First-principles data

At the WC level, Te_{P} in BaMg2P2 (I4/mmm, tetragonal) (substituted fraction x = 1/18) (remark: doubtful: it includes the strain energy of another functional's geometry) shows a substitutional energy of 0.21 eV.
According to MACE-MPA-0 (machine-learned potential), O substituting for S (2-fold site) in PdGeS2Se (C2/m) (1 in 12) (remark: doubtful: it includes the strain energy of another functional's geometry) has a substitutional energy of -1.42 eV.
According to PET-OMat-S (machine-learned potential), Au_{Ag} (6-fold site) in Ag5Se4 (I4/m, tetragonal) (substituted fraction x = 1/15) has a substitutional energy of 0.15 eV.
According to r2SCAN meta-GGA, Ga_{B} in AlB2-type VB2 (P6/mmm, hexagonal) (substituted fraction x = 1/16) has a substitutional energy of 4.29 eV.